| compound | method | remark | activation barrier from the adsorbed reactant [eV] |
|---|---|---|---|
| decomposition step of surface-bound cyclic C(CHCH)CCHCHCHCH to cyclic C(CCH)CCHCHCHCH plus adsorbed H on Ru(10-15) | optB88-vdW//rev-vdW-DF2 | the same calculation in rev-vdW-DF2 missed its lab check | 0.27 |